Computed values

With anisotropic Eliashberg theory in r2SCAN, we obtain for SrSmAl4 intermetallic in F-43m, cubic a T_c (anisotropic Eliashberg, r2SCAN) of 0.2 K.